First-principles data

the first transition state in the aqueous cleavage of the Zr-O bond of Zr(OH)3-OZr(OH)3 (a cluster model of ZrO2) by F⁻ (3 further explicit waters, etchant at 1 mol/L, a path on which the metal first binds the new group; at this point: Zr-F forms) was studied in B3LYP-D4/C-PCM, where its angle between the forming bond and the bond to the leaving group equals 89 degrees.